Computed values

| Compound | Symmetry | System | Functional | Result |
|---|---|---|---|---|
| Cu₂CoSc₃ | P4/mmm, no. 123 | Ti incorporated on the Sc sublattice (TiSc) (14-fold site), 1 of 12 replaced | PBEsol | unit cell dimension a 3.128 Å; unit-cell parameter c 9.607 Å; average bond length at the dopant site (14 nearest neighbors) 2.827 Å; atomic volume change ΔΩ/Ω0 -1.283 % |
| In2Ga3P4As | Imm2 | - | r2SCAN | unit cell dimension a 4.006 Å; b-axis lattice constant 4.006 Å; unit-cell parameter c 28.51 Å |
| PdTa₂S₆ | C2/m, no. 12 | W incorporated on the Ta sublattice (WTa), 1 of 6 replaced | r2SCAN+D3(BJ) | unit cell dimension a 11.87 Å; b-axis lattice constant 3.255 Å; unit-cell parameter c 9.918 Å; average bond length at the dopant site (7 nearest neighbors) 2.455 Å; atomic volume change ΔΩ/Ω0 -0.915 % |
| Zn₂CdS₃ | Cm, no. 8 | - | PBEsol | unit cell dimension a 6.725 Å; b-axis lattice constant 3.885 Å; unit-cell parameter c 9.905 Å; mass per unit volume 4.472 g cm⁻³; mean nearest-neighbour distance 2.350 Å; average distance between Zn and its 4 nearest neighbours 2.347 Å |